First-principles data

Within DFT (r2SCAN), La3CoGa3Sn2(10-10) surface (P-62m) (slab thickness = 19.2 Å) is found to have a DOS within ~0.2 eV of EF of 0.524 states/eV per atom.

The (001) surface of AuAgSn2 (P21/m) (14.1 Å film) was studied in hybrid DFT (HSE06) (remark: doubtful), where its DOS within ~0.2 eV of EF equals 0.317 states/eV per atom.

Within GAM, SrPdAuSi2 (I-4m2) is found to have a DOS within ~0.2 eV of EF of 0.424 states/eV per atom.

YPtAg2(100) surface (I4/mmm) (slab thickness = 8.0 Å) was studied in r2SCAN+SOC, where its DOS within ~0.2 eV of EF equals 0.499 states/eV per atom.

ScPd(010) surface (Cmcm) (slab thickness = 9.8 Å) was studied in DFT (r2SCAN), where its DOS within ~0.2 eV of EF equals 0.686 states/eV per atom.

Within MGGAC, Fe3Al(0001) surface (P6_3/mmc) (slab thickness = 10.3 Å) is found to have a DOS within ~0.2 eV of EF of 0.629 states/eV per atom, a spin polarization P close to the Fermi level of -56.90 % and a highest spin moment of any atom of 2.912 μ_B.

Within DFT (r2SCAN), Sr5CaZn4 (P4/mmm) is found to have a DOS within ~0.2 eV of EF of 0.799 states/eV per atom.

LaC8(10-11) surface (P6/mmm) (slab thickness = 12.7 Å) was studied in DFT (r2SCAN), where its DOS within ~0.2 eV of EF equals 0.169 states/eV per atom.

A (0001) film of Pt2Cu (about 13 Å thick, with Au for the outermost Pt) was studied in HSE12s, where its DOS within ~0.2 eV of EF equals 0.299 states/eV per atom.

Within LDA+SOC, ScRhCu2(100) surface (I4/mmm) (slab thickness = 7.3 Å) is found to have a DOS within ~0.2 eV of EF of 0.411 states/eV per atom.

Ni5Cu4(001) surface (I4/mmm) (slab thickness = 7.0 Å) was studied in DFT (r2SCAN), where its DOS within ~0.2 eV of EF equals 0.824 states/eV per atom, its spin polarization P close to the Fermi level equals -65.40 % and its highest spin moment of any atom equals 0.781 μ_B.

W5Mo3 (R32) was studied in DFT (r2SCAN) (remark: doubtful), where its DOS within ~0.2 eV of EF equals 0.353 states/eV per atom.

Within hybrid DFT (HSE06), Ta4Co5 (I4/mmm) is found to have a DOS within ~0.2 eV of EF of 0.720 states/eV per atom.

A (110)-cut slab of ScAuAgGa (roughly 9 angstroms thick) was studied in DFT-PBEsol, where its DOS within ~0.2 eV of EF equals 0.532 states/eV per atom.

In5AsSb4(11-20) surface (R-3m) (slab thickness = 4.2 Å) was studied in hybrid DFT (HSE06), where its DOS within ~0.2 eV of EF equals 0.198 states/eV per atom.

The (010) surface of FeCoSi (Pnma) (7.4 Å film) was studied in DFT (r2SCAN), where its DOS within ~0.2 eV of EF equals 0.447 states/eV per atom, its spin polarization P close to the Fermi level equals -32.71 % and its highest spin moment of any atom equals 2.769 μ_B.

The (001) surface of Hf2CrN3 (Immm) (18.4 Å film) was studied in r2SCAN+rVV10, where its DOS within ~0.2 eV of EF equals 0.234 states/eV per atom, its spin polarization P close to the Fermi level equals 2.12 % and its highest spin moment of any atom equals 2.683 μ_B.

Ca2Ag(110) surface (Pnma) (slab thickness = 7.1 Å) was studied in MVS, where its DOS within ~0.2 eV of EF equals 0.830 states/eV per atom.

Ba2Sr4Bi3O2(101) surface (I4/mmm) (slab thickness = 9.9 Å) was studied in DFT (r2SCAN), where its DOS within ~0.2 eV of EF equals 0.693 states/eV per atom.

A (110)-cut slab of PtPdTe4 (≈12-Å-thick layer, indices in the ordered crystal's lattice basis) was studied in DFT-PBEsol, where its DOS within ~0.2 eV of EF equals 0.499 states/eV per atom.

Within DFT (r2SCAN), NbO2(100) surface (P-1) (slab thickness = 8.3 Å) is found to have a DOS within ~0.2 eV of EF of 0.310 states/eV per atom.

A (110)-cut slab of Y5PdTe4 (film thickness ~13 Å, plane indexed on the ordered lattice, Se replacing the outermost Te atoms) was studied in SG4, where its DOS within ~0.2 eV of EF equals 0.748 states/eV per atom.

A (110)-cut slab of NiSe (roughly 9 angstroms thick) was studied in hybrid DFT (HSE06), where its DOS within ~0.2 eV of EF equals 0.566 states/eV per atom.

A (100)-cut slab of AgIn (film thickness ~13 Å, plane indexed on the ordered lattice, Sn replacing the outermost In atoms) was studied in HSE12s, where its DOS within ~0.2 eV of EF equals 0.369 states/eV per atom.